First-principles data

Within CCSD(T)//PBE0-D3(BJ), the gas-phase reaction SeH(OiPr) → SeH + OiPr (remark: not checked against measurements) is found to have a bond dissociation enthalpy at 298 K of 222.7 kJ/mol.